DFT results

Pt(CH2CHCH2)2 + BH3 → PtH(CH2CHCH2) + BH2CH2CHCH2 ligand-exchange transition state in the gas phase, step 1 of 2 along the singlet reaction coordinate | ωB97X-D3(BJ) | Pt-C distance (bond that the reaction breaks) 2.12 Å | Pt-C Mayer bond order (bond that the reaction breaks) 1.50 | B-H distance (bond that the reaction breaks) 1.24 Å | B-H Mayer bond order (bond that the reaction breaks) 0.89 | Pt-H distance (bond that the reaction forms) 2.09 Å | Pt-H Mayer bond order (bond that the reaction forms) 0.06
transition state of the gas-phase ligand exchange Pt(CH2CHCH2)2 + SiH3N(CH3)2 → Pt(CH2CHCH2)(N(CH3)2) + SiH3CH2CHCH2, step 2 of 2 along the singlet reaction coordinate | ωB97X-D3(BJ) | Pt-C distance (bond that the reaction breaks) 3.07 Å | Pt-C Mayer bond order (bond that the reaction breaks) 0.17 | Si-N distance (bond that the reaction breaks) 3.27 Å | Si-N Mayer bond order (bond that the reaction breaks) 0.03 | Pt-N distance (bond that the reaction forms) 1.94 Å | Pt-N Mayer bond order (bond that the reaction forms) 0.92
the transition state of the gas-phase protolysis Pt(CH3)3Cp + HBr → Pt(CH3)3Br + CpH, singlet path | ωB97X-D3(BJ) | Pt-C distance (breaking bond) 2.33 Å | Pt-C Mayer bond order (breaking bond) 0.96 | H-Br distance (breaking bond) 1.45 Å | H-Br Mayer bond order (breaking bond) 0.85 | Pt-Br distance (forming bond) 3.16 Å | Pt-Br Mayer bond order (forming bond) 0.19
the reactant complex of the gas-phase protolysis Pt(MeCp)(CH3)F2 + HF → Pt(MeCp)F3 + CH4, singlet | ωB97X-D3(BJ) | Pt-C distance (bond that the reaction breaks) 2.04 Å | Pt-C Mayer bond order (bond that the reaction breaks) 0.92 | H-F distance (bond that the reaction breaks) 0.98 Å | H-F Mayer bond order (bond that the reaction breaks) 0.83 | Pt-F distance (bond that the reaction forms) 3.48 Å | Pt-F Mayer bond order (bond that the reaction forms) 0.05
gas-phase formation of PtF2(CO)2 and CH4 from Pt(CH3)F(CO)2 and HF by protonolysis | ωB97X-D3(BJ) | Pt-C distance (reacting bond in the first reactant) 2.05 Å | Pt-C Mayer bond order (reacting bond in the first reactant) 0.91 | Hirshfeld charge on the Pt in the first reactant 0.34 e | H-F distance (reacting bond in the second reactant) 0.93 Å | H-F Mayer bond order (reacting bond in the second reactant) 0.97